We ran PET-OMat-S (machine-learned potential) on Mn5Co6Ge [Immm] (+1% uniaxial strain along [001]) and found that its E(ε) − E(0) is 0.873 meV/atom and its uniaxial normal stress (compression negative) is 2.478 GPa.

When RePd5 [No. 65] (biaxial ε∥ = -2.4%, (001) plane) is calculated with PET-OMat-S (machine-learned potential), the E(ε) − E(0) is 14.81 meV/atom and the direction-averaged in-plane stress σip (positive for tension) is -6.749 GPa.

We ran rev-vdW-DF2 on Ca2Al2Te5 [No. 164] (biaxial ε∥ = -1.6%, (0001) plane) and found that its E(ε) − E(0) is 3.733 meV/atom and its direction-averaged in-plane stress σip (positive for tension) is -1.150 GPa.

We ran DFT (r2SCAN) on Ir3RuO8 [No. 71] (uniaxial strain ε = +2% along [100]) (remark: doubtful) and found that its E(ε) − E(0) is 6.800 meV/atom.

When Mg2GeSe4 [No. 227] (biaxial ε∥ = -0.75%, (001) plane) is calculated with LC-ωPBE, the E(ε) − E(0) is 0.863 meV/atom and the direction-averaged in-plane stress σip (positive for tension) is -0.697 GPa.

We ran EAM (force field) on Co2Pt5Ni3 [No. 12] (biaxial ε∥ = +1.6%, (001) plane) and found that its E(ε) − E(0) is 5.062 meV/atom and its direction-averaged in-plane stress σip (positive for tension) is 3.916 GPa.

When LuScMn4C4 [No. 22] (+3.6% (001) biaxial strain, out-of-plane dimension fixed) is calculated with DFT (r2SCAN) (remark: doubtful), the E(ε) − E(0) is 46.95 meV/atom.

We ran EAM (force field) on Ni2Cu [No. 164] (+1.5% (0001) biaxial strain, out-of-plane dimension fixed) and found that its E(ε) − E(0) is 5.598 meV/atom and its direction-averaged in-plane stress σip (positive for tension) is 5.053 GPa.

When WRu2Ni3Al4 [No. 99] (uniaxial strain ε = +2% along [110]) is calculated with DFT (PBEsol) (remark: doubtful), the E(ε) − E(0) is 3.937 meV/atom.

We ran OFR2 on SrPbMo2O8 [No. 82] (uniaxial strain ε = +1.6% along [001]) and found that its E(ε) − E(0) is 0.731 meV/atom and its uniaxial normal stress (compression negative) is 1.137 GPa.

When PtMn [P4/mmm] (+2.25% uniaxial strain along [100]) is calculated with DFT (PBEsol), the E(ε) − E(0) is 5.101 meV/atom and the uniaxial normal stress (compression negative) is 5.209 GPa.

We ran LAK on MgHg5SeTe5 [No. 156] (uniaxial strain ε = -2.25% along [1-100]) and found that its E(ε) − E(0) is 2.012 meV/atom and its uniaxial normal stress (compression negative) is -0.819 GPa.

When Cs2AgBiCl6 double perovskite [No. 225] (-2.25% (001) biaxial strain, out-of-plane dimension fixed) is calculated with vdW-DF-C09, the E(ε) − E(0) is 8.251 meV/atom and the direction-averaged in-plane stress σip (positive for tension) is -2.066 GPa.

When V3Ni [Pm-3n] (-3% uniaxial strain along [111], other dimensions held) is calculated with MEAM (force field), the E(ε) − E(0) is 8.980 meV/atom and the uniaxial normal stress (compression negative) is -7.453 GPa.

We ran DFT (r2SCAN) on ordered In0.5Ga0.5P [No. 156] (-4.5% (0001) biaxial strain, out-of-plane dimension fixed) and found that its E(ε) − E(0) is 60.09 meV/atom and its direction-averaged in-plane stress σip (positive for tension) is -10.10 GPa.

We ran SevenNet-l3i5 (machine-learned potential) on AlIn2N2P [No. 156] (+1.12% shear, axes [11-20] and [1-100]) and found that its E(ε) − E(0) is 0.219 meV/atom and its shear stress component is 0.380 GPa.

We ran rev-vdW-DF2 on IF5 [No. 36] (biaxial ε∥ = +1%, (001) plane) and found that its E(ε) − E(0) is 0.141 meV/atom and its direction-averaged in-plane stress σip (positive for tension) is 0.161 GPa.

We ran DFT (PBEsol) on FeS2I [No. 12] (+4.5% (001) biaxial strain, out-of-plane dimension fixed) (remark: doubtful) and found that its E(ε) − E(0) is 42.73 meV/atom.

We ran PET-OMat-S (machine-learned potential) on Ru2Ir9Co [P4/mmm] (+2.4% biaxial strain in the (001) plane, other dimensions held) and found that its E(ε) − E(0) is 33.25 meV/atom and its direction-averaged in-plane stress σip (positive for tension) is 15.03 GPa.

When Cu2Al3 [No. 164] (+1.6% (10-10) biaxial strain, out-of-plane dimension fixed) is calculated with EAM (force field), the E(ε) − E(0) is 4.274 meV/atom and the direction-averaged in-plane stress σip (positive for tension) is 2.526 GPa.

We ran EAM (force field) on Zr8Co3Cu [No. 21] (biaxial ε∥ = -1%, (010) plane) and found that its E(ε) − E(0) is 2.318 meV/atom and its direction-averaged in-plane stress σip (positive for tension) is -2.081 GPa.

We ran DFT (PBEsol) on antiperovskite Ba3SnO (uniaxial strain ε = -1.5% along [001]) and found that its E(ε) − E(0) is 1.600 meV/atom and its uniaxial normal stress (compression negative) is -1.047 GPa.

When Ba3SrPd4Te4 [No. 5] (+1.5% (010) biaxial strain, out-of-plane dimension fixed) is calculated with MACE-MPA-0 (machine-learned potential), the E(ε) − E(0) is 4.000 meV/atom and the direction-averaged in-plane stress σip (positive for tension) is 1.369 GPa.

When Fe14CoCd [No. 65] (biaxial ε∥ = -1.2%, (001) plane) is calculated with DFT (r2SCAN) (remark: doubtful), the E(ε) − E(0) is 4.095 meV/atom.

When ZnNi5 [Cmmm] (+3% uniaxial strain along [100], other dimensions held) is calculated with PET-OMat-S (machine-learned potential), the E(ε) − E(0) is 7.295 meV/atom and the uniaxial normal stress (compression negative) is 6.831 GPa.

When Mg2Si [Pnma] (+1.6% uniaxial strain along [001]) is calculated with PET-OMat-S (machine-learned potential), the E(ε) − E(0) is 1.571 meV/atom and the uniaxial normal stress (compression negative) is 1.509 GPa.

We ran DFT (PBEsol) on ordered Cs0.5Rb0.5H [No. 123] (biaxial ε∥ = -1.2%, (110) plane) and found that its E(ε) − E(0) is 0.857 meV/atom and its direction-averaged in-plane stress σip (positive for tension) is -0.430 GPa.

When Fe4CoNi15 [No. 123] (-3% strain along the [110] axis, no transverse cell relaxation) is calculated with SevenNet-l3i5 (machine-learned potential), the E(ε) − E(0) is 11.13 meV/atom and the uniaxial normal stress (compression negative) is -11.28 GPa.

When NiAg8 [No. 139] (+6.75% shear, axes [001] and [100]) is calculated with PET-OMat-S (machine-learned potential), the E(ε) − E(0) is 9.687 meV/atom and the shear stress component is 2.769 GPa.

When Ga5AlAs4Sb2 [P3m1] (-1.2% biaxial strain in the (0001) plane) is calculated with DFT (PBEsol), the E(ε) − E(0) is 3.430 meV/atom and the direction-averaged in-plane stress σip (positive for tension) is -1.790 GPa.

When Cs2UO2Cl4 [No. 12] (biaxial ε∥ = +1.5%, (001) plane) is calculated with LDA+U, the E(ε) − E(0) is 1.018 meV/atom and the direction-averaged in-plane stress σip (positive for tension) is 0.410 GPa.

When BaSrCl4 [P4/mmm] (+2.4% biaxial strain in the (110) plane, other dimensions held) is calculated with PET-OMat-S (machine-learned potential), the E(ε) − E(0) is 8.040 meV/atom and the direction-averaged in-plane stress σip (positive for tension) is 1.612 GPa.